Calculated properties

- Ta$_{4}$RuRh$_{3}$Ga$_{2}$Al$_{2}$ (space group Imm2): r²SCAN mean distance from Ru to its 11 nearest neighbours 2.752 Å